NaLi$_{2}$Sb in Fm-3m; DD-r²SCANH with spin-orbit coupling; excess of the least direct gap over the band gap by DD-r2SCANH 1.31 eV
NaLi$_{2}$AlF$_{6}$ in R3; DD-r²SCANH; excess of the least direct gap over the band gap by DD-r2SCANH 0.02 eV